We ran r²SCAN on a dilute Pd impurity in Ti4BN2 (space group Cmcm) and found that its heat of solution of Pd on B's site is 0.54 eV, its heat of solution of Pd on B's site at saturation is 1.41 eV and its change of volume by one atom of Pd on B's site is 11.5 Å³.
We ran r²SCAN on a dilute Pd impurity in Nb3B4 (space group Immm) and found that its heat of solution of Pd on B's site is 2.65 eV, its heat of solution of Pd on B's site at saturation is 2.91 eV and its change of volume by one atom of Pd on B's site is 13.5 Å³.